We ran r²SCAN on AuBe5-type ZrCu$_5$ (r2SCAN structure) and found that its ρ₀λ figure of merit in the constant-mean-free-path approximation is 11.2 ×10⁻¹⁶ Ω m².